Calculated properties

compound & symmetry & system & method & remark & substitutional energy [eV] \\
\hline
In3GaSe4 & P-6m2 & P substituting for Se (site 1 of 4), 1 in 24 & r2SCAN+D3(BJ) & - & 1.49 \\
gamma-magnesium orthosilicate & - & arsenic-on-silicon substitution, on 1 of 8 sublattice sites & r²SCAN & - & 6.57 \\
normal spinel nickel aluminate & - & zinc-on-aluminum substitution, on 1 of 16 sublattice sites & r2SCAN+rVV10 & doubtful: it includes the strain energy of another functional's geometry & 0.79 \\
Ni$_8$AgCu$_4$Sn$_3$ & No. 47 & indium-on-tin substitution (site 1 of 2), on 1 of 6 sublattice sites & LDA & doubtful: it includes the strain energy of another functional's geometry & -0.03 \\